Calculated properties

GaN (gallium nitride), substitutional niobium impurity at the gallium site, charge +1, spin 1/2, about C1 symmetry, nucleus: Ga with 4 N at 1.93 to 1.96 Å, 3.28 Å from the atom with the most spin, the higher in isotropic coupling's size of 2 such by DFT-HSE06 (remark: the isotropic part lacks core polarization) -> isotropic ⁶⁹Ga hyperfine coupling a 93.6 MHz, axial ⁶⁹Ga hyperfine coupling b (A∥ = a + 2b) 4.30 MHz
transition state for the gas-phase ligand-exchange reaction MoHCl4 + SiH4 → MoH2Cl3 + SiH3Cl, doublet path by ωB97X-V -> net spin population on the first reactant's atoms 1.00
bare (110)-oriented Mo, band of the antisymmetric deformation of CH3 bonded to Al (2 modes per cell) at the reacting site after the step AlMe2(OiPr) → AlMe(OiPr)* + Me*, 1.1 nm² cell by r2SCAN+rVV10 (remark: such values missed their lab check in r2SCAN+rVV10; the product may have lower forms) -> harmonic wavenumber of the band's lowest mode 1427 cm-1, harmonic wavenumber of the band's highest mode 1437 cm-1
SiHCl2 on the Si-terminated IrSi(011) surface (axes b < a < c) with a precoverage of 5.1 F per nm², 1.57 nm² cell by rev-vdW-DF2 (remark: this method missed its lab check on clean surfaces) -> formation energy (against HCl(g), SiH4(g) and H2(g)) -2.95 eV
surface-fluorinated (-111)-oriented monoclinic HfO2 (fluorine areal density 18.3 nm⁻²), Si atom (bonded to 3 H and Si; 2.2 Å above the adsorbate-free surface's top heavy atom) of intact adsorbed Si2H6, coverage 0.76 per nm² by r2SCAN on r2SCAN+rVV10 geometries (remark: the surface is metastable, as it has a lower form) -> Bader charge of Si (ground state) 2.21 e, Bader charge of Si (with the core hole, counting its charge) 0.82 e, adsorbate's gain of Bader electrons with the core hole (which overstates the charge transfer) 0.07
ordered AlSb0.5As0.5 (space group #115), substitutional phosphorus impurity at the aluminum site, an ordered alloy by DD-RSH-CAM -> highest stable charge 2 e, lowest stable charge 0.00 e
the reaction HCOOH* → COOH* + H* on Rh(211) precovered with 1.7 (EtCp) per nm², 1.78 nm² cell by optB88-vdW//rev-vdW-DF2 (remark: the same calculation in rev-vdW-DF2 missed its lab check on clean surfaces' barriers) -> activation barrier from the adsorbed reactant 0.23 eV, reverse activation barrier from the separately adsorbed products 0.83 eV
amorphous gallium-zinc oxide (2:1 Ga:Zn), H atom (neighbours Ga at 1.63 Å (which has 4 O), Zn at 1.65 Å (3 O); nearest O at 2.55 and 2.60 Å) at an O vacancy holding one H (charge -1; as H on metal; the missing O was bonded to 2 Ga and 1 Zn; nearest metals Zn at 1.8 Å, Ga at 1.8 Å, Ga at 2.4 Å, Ga at 3.0 Å and Ga at 3.2 Å) by DFT-r2SCAN (remark: such values missed their lab check, which had only other elements; a learned potential made the glass; it may ionize in a larger cell; metals trap two of the electrons) -> quadrupole coupling C_Q of ²H 0.093 MHz, field-gradient asymmetry η 0.26
gaseous W(CO)5(py), name: pentacarbonyl(pyridine)tungsten by ωB97M-V//ωB97X-D3(BJ) -> change in the cation's energy on relaxing from the neutral's geometry -0.23 eV, change in the anion's energy on relaxing from the neutral's geometry -0.16 eV
perovskite-type BaZrO3 in which zinc replaces 1 of the zirconium atoms and lanthanum replaces 2 of the barium atoms in 8 formula units, lowest arrangement found, stress-free, space group P1 by r2SCAN+rVV10 (remark: not checked against measurements) -> effective coordination number of La 8.3, largest displacement of La from its ideal site 0.35 Å, mean bond length of Zr 2.096 Å, shortest bond of Zr 2.037 Å, effective coordination number of Zr 6, largest displacement of Zr from its ideal site 0.06 Å
InAs (indium arsenide), substitutional nickel impurity at the indium site, neutral, 3 unpaired electrons by DFT-r2SCAN -> distance from Ni to As (the 4 nearest As) 2.38 Å
reaction Hf(N(CH3)2)3(NH3)* → Hf(HN(CH3)2)(N(CH3)2)2(NH2)* on Hf/N-terminated HfN(100) by harmonic transition-state theory on RPBE//rev-vdW-DF2 -> log10 of the forward rate constant in s⁻¹ (200 °C) 9.0, log10 of the forward rate constant in s⁻¹ (300 °C) 9.8, log10 of the forward rate constant in s⁻¹ (400 °C) 10.4, log10 of the backward rate constant in s⁻¹ (300 °C) 2.4